Calculated properties

MgCdScN in P2/m, 3 + 3 superlattice
functional: DFT (r2SCAN)
mean Mg–neighbor distance (3 nearest neighbors): 2.115 angstrom
mean Cd–neighbor distance (3 nearest neighbors): 2.361 angstrom